Compound & Space group & Case & Functional & Remark & Result \\
\hline
NH₂/H-terminated AlN(10-10) (one NH₂ on each top-layer Al, one H on each top-layer N) & - & F atom (bonded to W; one of 6 alike) of intact adsorbed WF6, coverage 1.08 per nm² & HSE06 ΔSCF on r²SCAN+rVV10 geometries & not checked against measurements; at best metastable, as a reacted form is lower; a bond of the surface opens & core-level F 1s binding-energy shift (relative to F bonded to W in gaseous WF6) -5.09 eV \\
β-Si3N4(0001) with 6.0 NH2 and 6.0 NH per nm² & - & etch step (*N)2(*NH)Si(CH3) + HF(g) + H2O(g) → (*N)2(*NH)SiF + CH4(g) + H2O(g) (HF replacing CH3, with H2O as the proton's relay), 1.50 nm² cell & RPBE//r²SCAN+rVV10 & r2SCAN+rVV10 missed its lab check on barriers; a proton is already shared or passed in the adsorbed state & activation barrier (from the adsorbed state) 2.12 eV \\
gas-phase reaction SiH₂I₂ + Si(CH₃)₃(N(CH₃)₂) → SiH₂IN(CH₃)₂ + SiI(CH₃)₃ & - & - & PW6B95-D3(BJ)//ωB97X-D3(BJ) & not checked against measurements & reaction enthalpy at 298 K -34.6 kJ/mol \\
the aqueous cleavage of the Si-N bond of SiF3-NHSiH3 (a cluster model of silicon nitride) by H3PO4 & - & 2 further explicit waters, etchant at 1 mol/L, associative path & ωB97M-V/SMD//B3LYP-D4 & this method missed its lab check & electronic energy of the reactant complex relative to the separated reactants -24.8 kJ/mol; electronic energy of the first transition state relative to the separated reactants (Si-O forms) -26.0 kJ/mol; electronic energy of the first intermediate relative to the separated reactants (adduct) -50.9 kJ/mol; electronic energy of the second transition state relative to the separated reactants (H transfer) -32.9 kJ/mol; electronic energy of the second intermediate relative to the separated reactants (adduct) -76.4 kJ/mol; electronic energy of the product complex relative to the separated reactants -113.5 kJ/mol \\
Ge4SeS3 & P-1 & interstitial Li, an ordered alloy & hybrid DFT (HSE06) & a lower state may be missing; this method missed its lab check & highest stable charge 1 e; lowest stable charge 0.00 e \\
gaseous GeH(NMe2) & - & name: (dimethylamido)hydridogermanium & binary-encounter-Bethe (BEB) theory on G0W0 levels//ωB97X-D3(BJ) & not checked against measurements & total electron-impact ionization cross section at 10 eV 0.431 Å²; total electron-impact ionization cross section at 12 eV 1.27 Å²; total electron-impact ionization cross section at 15 eV 2.74 Å²; total electron-impact ionization cross section at 20 eV 5.67 Å²; total electron-impact ionization cross section at 30 eV 9.64 Å²; total electron-impact ionization cross section at 50 eV 12.5 Å² \\
Ir(111), with a quarter layer of O in fcc hollows (2×2) & - & band of the C-C stretch of CH3 bonded to C (mixed with the rock of CH3 bonded to C; bend of CH bonded to two C and Ru; one mode per cell) at the reacting site after the step Ru(EtCp)2 → C14H17Ru* + H* (Ru(EtCp)2 dissociates at a C-H bond of an ethyl's CH3), 1.0 nm² cell & DFT-PBEsol & such values missed their lab check in r2SCAN+rVV10; the product may have lower forms & harmonic wavenumber 963 cm-1 \\
GaP & F-43m & recoiling P atom, bonded to 4 Ga, 144-atom cell at 0 K, kicked along [-0.08 -1 -0.75], 33° from pointing at a bonded neighbour, on a line that passes 0.6 Å from the P atom 3.8 Å ahead, one trajectory after a recoil of 20.6 eV & r²SCAN molecular dynamics & - & kinetic energy of the struck atom (at 39.56 fs) 4.91 eV; kinetic energy of the struck atom (at 58.49 fs) 2.54 eV; kinetic energy of the struck atom (at 86.59 fs) 1.54 eV; kinetic energy of the struck atom (at 133.3 fs) 0.53 eV; kinetic energy of the struck atom (at 193.9 fs) 0.52 eV; kinetic energy of the struck atom (at 289.72 fs) 0.07 eV \\